transition-state theory on ωB97M-V//r²SCAN+rVV10 gives H2O adsorbed on a full inhibitor layer of ethanethiol (bound by EtSH + OH* → C2H5S* + H2O; 3.3 per nm²) on amorphous HfO2 with 6.7 OH per nm² (1.19 nm² cell, gas at 10 Pa) (remark: r2SCAN+rVV10 missed its lab check on layers' densities and losses; one patch of a glass that a learned potential made; the reference surface relaxed to a lower form) a log10 of the equilibrium site occupancy (fraction of sites) by the intact molecule at 250 °C, neglecting reactions of -5.4.